Crystal & Theory & Remark & log10(k$_{f}$/s⁻¹) at 200 °C, per site at unit coverages & log10(k$_{f}$/s⁻¹) at 300 °C, per site at unit coverages & log10(k$_{f}$/s⁻¹) at 400 °C, per site at unit coverages & log₁₀(k_−1/s⁻¹), reverse step, per site with θ = 1 for each reacting adsorbate, T = 300 °C \\
\hline
the reaction Al(CH3CH(CH2)CH3)2* + Ti(N(CH3)2)2Cl2* → Al(CH3CH(CH2)CH3)2Cl* + Ti(N(CH3)2)2Cl* on Al-terminated γ-TiAl(110) & harmonic transition-state theory on rev-vdW-DF2 & this method missed its lab check on barriers & 7.3 & 8.3 & 9.1 & 7.8 \\